Simulation summary

Formula & Symmetry & Case & Theory & Result \\
\hline
Mn$_2$SSe$_2$ & - & two-dimensional crystal, two layers, turned 180°, Se over Se & DFT (LDA) & DOS near E$_F$ (about ±0.2 eV) 0.816 states/eV per atom; spin polarization near the Fermi level 17.66 %; largest on-site spin moment 3.031 μ_B; bilayer E$_{bind}$ per unit area 0.187 J m-2 \\
IrTeF & P3m1 & - & rev-vdW-DF2 & atomic volume 18.6 A^3/atom \\